Calculated properties

| Formula | Case | Method | Remark | Minimum bond distance r<sub>min</sub>(O–Mg) [Å] | Maximum O–Mg bond length [Å] | O(surface)-Mo(adsorbate) bond distance [Å] |
|---|---|---|---|---|---|---|
| clean (100)-oriented MgO surface | surface O atom (bonded to 4 Mg, and to Mo of the adsorbate; 0.5 Å above the adsorbate-free surface's top heavy atom) beside intact adsorbed MoO2Cl2, coverage = 0.71/nm2 | r2SCAN+rVV10 | a bond of the surface opens | 2.19 | 2.37 | 1.97 |